First-principles data

MoHCp(CO)3 adsorbed on Mo(110) precovered with 9.1 NH per nm², surface cell area 1.75 nm²
functional: r2SCAN+rVV10//rev-vdW-DF2
remark: the same calculation in rev-vdW-DF2 missed its lab check on clean surfaces; an adsorbed state may be short-lived; it may split as it lands; the layer has a lower arrangement that the search missed
adsorption energy E_ads (negative = bound): -4.81 eV
adsorption energy difference from the bare surface (positive if weaker): 1.17 eV

Al(C2H5)3 adsorbed on Al/Rh-terminated RhAl(110) precovered with 5.9 Cl per nm², 1.01 nm² cell
functional: optB88-vdW//rev-vdW-DF2
remark: the same calculation in rev-vdW-DF2 missed its lab check on clean surfaces; the layer rearranges into a higher form than its reference, and a lower one may exist; it may split as it lands
adsorption energy E_ads (negative = bound): -1.20 eV

H₂O on O/Ir(211) at an O precoverage of 9.1 atoms/nm², surface cell area 1.09 nm²
functional: r2SCAN+rVV10//rev-vdW-DF2
remark: the same calculation in rev-vdW-DF2 missed its lab check on clean surfaces; the layer has a lower arrangement that the search missed; the search may have missed a lower arrangement of the layer
adsorption energy E_ads (negative = bound): -1.34 eV
adsorption energy difference from the bare surface (positive if weaker): -0.44 eV

AlHF₂ on the Al/Ru-terminated (110) surface of RuAl
functional: RPBE//rev-vdW-DF2
remark: the same calculation in rev-vdW-DF2 missed its lab check
adsorption energy E_ads (negative = bound): -2.09 eV
formation energy referenced to solid Al and gas-phase HF and H₂: -4.17 eV

SiCl₄ adsorbed on F-precovered (16.3 nm⁻²) Si-terminated NbSi₂(101̄2), surface cell area 1.53 nm²
functional: RPBE//rev-vdW-DF2
remark: the same calculation in rev-vdW-DF2 missed its lab check on clean surfaces; the surface itself rearranges; the layer rearranges into a lower form than its reference; the layer has a lower arrangement that the search missed; may include a further rebuilding of the surface
adsorption energy E_ads (negative = bound): 0.16 eV
adsorption energy difference from the bare surface (positive if weaker): -0.06 eV

Cl2 adsorbed on GaN(0001), with NH2 on three in four of the top Ga atoms and NH3 on the rest, coverage 0.95 per nm², intact
functional: RPBE-D3//r2SCAN+rVV10
remark: not checked against measurements; the slab has an unscreened polarization field
adsorption energy (negative if bound): -0.59 eV

SiH₃N(CH₃)₂ on the Si/Ti-terminated (0001) surface of Ti₅Si₃
functional: RPBE//rev-vdW-DF2
remark: the same calculation in rev-vdW-DF2 missed its lab check; the program warned about an electronic state
adsorption energy E_ads (negative = bound): -1.79 eV
formation energy ΔE_f with respect to gaseous CH₄, NH₃, SiH₄ and H₂: 0.34 eV

AsH₃ adsorbed on the clean InP(110) surface, undissociated, 0.68 molecules/nm²
functional: HSE06-D3//r2SCAN+rVV10
remark: the same calculation in r2SCAN+rVV10 missed its lab check
adsorption energy (negative if bound): -0.80 eV

chlorine adatom on Al-terminated Al₃Ti(110) bearing 11.4 preadsorbed chlorine atoms per square nanometre, surface cell area 1.4 nm²
functional: RPBE//rev-vdW-DF2
remark: the same calculation in rev-vdW-DF2 missed its lab check on clean surfaces; the surface itself rearranges; the layer rearranges into a lower form than its reference; an adsorbed state may be short-lived; may include a further rebuilding of the surface
adsorption energy E_ads (negative = bound): -2.21 eV
adsorption energy difference from the bare surface (positive if weaker): 1.12 eV

atomic Cl on the (100) facet of CoSi terminated by both Co and Si, precovered with 4.3 PF₃ per square nanometre, surface cell area 1.17 nm²
functional: rev-vdW-DF2
remark: this method missed its lab check on clean surfaces
adsorption energy E_ads (negative = bound): -3.43 eV
adsorption energy difference from the bare surface (positive if weaker): 0.02 eV

CH3Br adsorbed on W(110)
functional: rev-vdW-DF2
remark: this method missed its lab check
adsorption energy E_ads (negative = bound): -0.86 eV
ΔE_f (vs. CH₄(g), HBr(g), H₂(g)): -0.10 eV

CH₃Br* on tetragonal MoSi₂(110) (Mo/Si termination)
functional: rev-vdW-DF2
remark: this method missed its lab check
adsorption energy E_ads (negative = bound): -0.84 eV
ΔE_f (vs. CH₄(g), HBr(g), H₂(g)): -0.08 eV